DFT results

amorphous SiO2 with 4.1 Si-CH3 per nm², C atom (in a molecule with no bond to the surface; bonded to 3 H and C) of intact adsorbed Si(nPr)(OMe)3, coverage 0.69 per nm² | HSE06 ΔSCF on r2SCAN+rVV10 geometries (remark: its lab check passed, but had no case like this; one small patch, and a learned potential made the glass) | C 1s XPS binding energy referred to the vacuum level of the surface before adsorption and calibrated to a single measured peak: 289.46 eV